{"formula": "InGaZnO4 (amorphous)", "case": "In atom (bonded to 6 O; 2.67 Å from the defect) at interstitial H (charge -1; as a hydroxyl; nearest metals Ga at 2.5 Å, In at 2.7 Å, In at 2.9 Å, In at 2.9 Å and Zn at 3.0 Å)", "xc": "HSE06 on r2SCAN geometries", "remark": "such values missed their lab check, which had only other elements; a learned potential made the glass; it may ionize in a larger cell; metals trap two of the electrons, and in HSE06 such forms are almost never as stable as charge +1; includes a lasting rearrangement of the glass", "¹¹⁵In C_Q [MHz]": -226}
{"formula": "amorphous In-Ga-Zn-O (In:Ga:Zn = 2:1:1)", "case": "In atom (bonded to 6 O; 3.68 Å from the defect) at an O vacancy (charge +2; the missing O was bonded to 2 In and 2 Zn; nearest metals Zn at 2.2 Å, Zn at 2.4 Å, In at 2.5 Å, In at 2.7 Å and Ga at 2.9 Å)", "xc": "LAK on r2SCAN geometries", "remark": "such values missed their lab check, which had only other elements; a learned potential made the glass; includes a lasting rearrangement of the glass; the sign means little, as η is near 1", "¹¹⁵In C_Q [MHz]": -138}
{"formula": "amorphous oxide of In and Ga in the atomic ratio 3:1", "case": "In atom (bonded to 6 O; 2.87 Å from the defect) at interstitial H (charge -1; as H on metal; nearest metals Ga at 1.7 Å, In at 1.7 Å, Ga at 2.6 Å, In at 2.9 Å and In at 3.4 Å)", "xc": "HSE06 on r2SCAN geometries", "remark": "such values missed their lab check, which had only other elements; a learned potential made the glass; usually not the lowest form at this charge; includes a lasting rearrangement of the glass; the sign means little, as η is near 1", "¹¹⁵In C_Q [MHz]": 138}